Calculated properties

BaIrCu in C2/m | DFT (PBEsol) | density of states within about 0.2 eV of the Fermi level 0.442 states/eV per atom | shear modulus (Hill average) 25.69 GPa | Young's modulus (Hill average) 68.10 GPa | Poisson's ratio (Hill average) 0.325 | longitudinal speed of sound in a polycrystal 3.281 km/s | transverse speed of sound in a polycrystal 1.670 km/s
SrGa2Se2Te2 in Cccm, Cl substituting for Se, 1 in 8 | r2SCAN meta-GGA | substitution energy 0.23 eV
Ga3Al2As2Sb3 in I-4m2, no. 119 | HSE06 hybrid DFT | calculated widest gap near the Fermi level 0.881 eV | calculated gap between filled and empty levels 0.881 eV
WAl12 in Im-3, no. 204, Si substitutional on W, 1 in every 4 substituted | rev-vdW-DF2 | density of states within about 0.4 eV of the Fermi level 0.328 states/eV per atom